(2×2) phase of fcc-site O on Ir(111) at 1/4 ML coverage, surface Ir atom (bonded to 9 Ir, and to C and Al of the adsorbate; 1.0 Å below the adsorbate-free surface's top heavy atom) beside reacted AlEt3 (split into C4H10Al (on Ir and O) and C2H5 (on O)), coverage 0.98 × 10¹⁴ cm⁻² by r²SCAN+rVV10 (remark: other products may be lower) → shortest bond length Ir-Ir 2.72 Å, longest bond length Ir-Ir 2.89 Å, bond length Ir-C (to the adsorbate) 2.21 Å, bond length Ir-Al (to the adsorbate) 2.62 Å